r2SCAN gives UB2 (space group P6/mmm, #191) a real part of the dielectric function at 633 nm of -3.6 and an ε_2 at 633 nm of 40.
r2SCAN+rVV10 predicts that K3Os(SO2)(CN)4·H2O (space group P-1, #2) has a ratio of bulk to shear moduli (K/G) of 2.41, a v_l of 4.01 km s⁻¹, a shear wave velocity of 2.07 km s⁻¹, an average speed of sound of 2.32 km s⁻¹, a characteristic Debye temperature Θ of 279 K and a minimal lattice thermal conductivity (k_min) of 0.74 W/(m K).
r2SCAN with spin–orbit coupling gives C10H12ClNO2 (space group P-1, #2) a bandgap (r2SCAN, SOC included) of 3.34 eV.
r2SCAN predicts that Li2MgPt2Si2 (space group R-3m, #166) has a density of states at the Fermi level with spin-orbit coupling of 0.26 per eV per atom and a cohesive energy with SOC of 4.22 eV per atom.
r2SCAN+U gives Cs2TlFeO4 (space group I-4, #82) a magnitude of m_s(Fe) with SOC of 3.73 μB.
r2SCAN predicts that Ni2Rh3Pt3 (space group Pmmm, #47) has a magnetic moment of 0.51 μB per atom.
r2SCAN predicts that Ti4Pt2In5 (space group P2/m, #10) has a DOS(E_F) of 0.35 per eV per atom.
r2SCAN gives Sr4InGa3 (space group Pmm2) a ΔH_f of -0.48 eV per atom.
r2SCAN gives Remeika phase Gd3Co4Sn13 an elastic shear modulus of 47.8 GPa, a modulus of elasticity in tension of 122 GPa, a Poisson coefficient of 0.27, a calculated density of 8.68 g/cc, a bulk modulus of 89.2 GPa and a universal anisotropy of 0.06.
r2SCAN with spin–orbit coupling predicts that Cd2SiAs4 (space group Pnma, #62) has a magnitude of the valence-band spin splitting of 0.00 meV, a spin-splitting parameter α of the valence band of 0.00 eV Å, an energy separation of the spin-split conduction bands of 0.00 meV and a conduction-band spin-splitting coefficient α of 0.00 eV Å.
r2SCAN gives BaTeO3 (space group Pnma) a ΔH_f of -2.09 eV per atom.
r2SCAN+rVV10 predicts that VTeSe4 (space group P-1, #2) has a DOS(E_F) of 0.21 per eV per atom.